We ran PET-OMat-S+D3(BJ) (machine-learned potential) on InGa5Al2Sb8 in Cm and found that its shear modulus (Hill average) is 26.14 GPa, its Young's modulus (Hill average) is 66.80 GPa, its Poisson's ratio (Hill average) is 0.278, its Vickers hardness (empirical estimate) is 3.947 GPa, its longitudinal speed of sound in a polycrystal is 4.035 km/s and its transverse speed of sound in a polycrystal is 2.239 km/s.

We ran PET-OMat-S (machine-learned potential) on Zr2Hf3N5 in R-3m and found that its formation energy is -1.81 eV per atom.

We ran GGA-PBE on HgZnS2 in P3m1 (remark: doubtful: it includes the strain energy of another functional's geometry) and found that its formation energy is -0.44 eV per atom.

We ran Stillinger-Weber (force field) on CdHg5S6 in Pm, #6 (-2.25% equibiaxial strain in (001), other strain components zero) and found that its energy relative to the unstrained cell is 12.76 meV/atom and its mean in-plane stress, positive in tension is -3.775 GPa.

We ran DFT-LDA on MnCoPtNi in Pmmm, #47 (remark: doubtful: it includes the strain energy of another functional's geometry) and found that its formation energy is 0.01 eV per atom.

We ran HSE06@PBE on KSbSe2 in P2/c, #13 (+1.5% uniaxial deformation along [001]) and found that its computed smallest direct gap is 1.893 eV.

When HfZr in P-6m2, #187 is calculated with r2SCAN+SOC, the computed band gap is 0.00 eV.

When SnCdSe2 in R3m, #160 is calculated with DFT-LDA, the volume is 31.8 Å³ per atom.

We ran DFT-LDA on spinel tin nitride and found that its computed smallest direct gap is 0.212 eV. As measured, it has a band gap of 1.55 eV (γ, spinel).

We ran GGA-PBE on In2Al2As2SbP in P1, #1 (P1 ordered phase, 67% dissimilar pairs) and found that its formation energy is -0.29 eV per atom.

When alpha-beryllium chloride in Ibam, #72 is calculated with rVV10, the hole mass (harmonic mean over directions) is 2.748 m_e.

We ran PET-OMat-S (machine-learned potential) on Hf2VMoN4 in P4mm, #99 (remark: not the ground state) and found that its formation energy is -1.20 eV per atom.

We ran r2SCAN+rVV10 on Ti4PtNi3Si4 in Pm, #6 (+1.2% isotropic strain within the (001) plane) (remark: doubtful: the average over energy may be far from the value at the Fermi level itself, and can even change the other way) and found that its density of states within about 0.4 eV of the Fermi level is 0.473 states/eV per atom.

We ran GGA-PBEsol on chromium disulfide in Pa-3, #205 and found that its density of states within about 0.4 eV of the Fermi level is 0.296 states/eV per atom, its spin polarisation near the Fermi level is -81.75 % and its largest spin moment on one atom is 2.278 μB.

When a 2D sheet of Ge2SSe3 (in the Sn2SSe3 lattice) is calculated with GGA-PBE, the ionization potential is 6.25 eV.

We ran DFT-LDA on half-Heusler LiMgP (-0.5% uniaxial deformation along [110]) and found that its volume is 17.2 Å³ per atom.